crystal & space group & case & method & remark & result \\
\hline
B-Ta2O5 & C2/c & Pt on Ta's site & hybrid DFT (HSE06) & a charge may not be stable; a further charge may be stable & minimum stable charge q$_{min}$ -5 e \\
adsorbed I atom on CH$_3$-precovered Ru(0001), CH$_3$ precoverage 5.9 × 10¹⁴ cm⁻² & - & 1.02 nm² cell & r2SCAN+rVV10//rev-vdW-DF2 & the same calculation in rev-vdW-DF2 missed its lab check on clean surfaces & adsorption energy E$_{ads}$ (negative = bound) -3.54 eV; weakening of adsorption relative to the clean surface (positive if weaker) 0.37 eV \\
one Sn atom adsorbed on the bare (0001) surface of α-Al$_2$O$_3$ & - & - & transition-state theory on r2SCAN+rVV10 & this method missed its lab check on barriers & hop frequency per pathway in the easiest direction at 25 °C 690000 s⁻¹; hop frequency per pathway in the easiest direction at 100 °C 1.3e+07 s⁻¹; hop frequency per pathway in the easiest direction at 250 °C 3.5e+08 s⁻¹; hop frequency per pathway in the easiest direction at 400 °C 2.2e+09 s⁻¹ \\
cubic AlSc & #221 & Ar interstitial migration, at the highest saddle for diffusion in three dimensions, Ar next to 4 Sc and 3 Al, host Sc/Al displaced off the lattice sites & DFT (r2SCAN) & - & minimum Ar-Sc distance 2.27 Å; minimum Ar-Al distance 2.59 Å; Ar–vacancy distance (vacancy on the nearest ideal Sc site) 1.25 Å; separation between the argon atom and the closest vacant aluminum lattice site 1.8 Å; jump length of Ar 2.38 Å \\